Calculated properties

BeZnSi2As4 in I-4, Na on Be's site
functional: the study of a defect (r2SCAN, against HSE06's band edges)
defect's formation energy in mid-gap, under the growth that favours it: 1.39 eV
defect's formation energy in mid-gap on its cheapest site, under the growth that favours it: 1.39 eV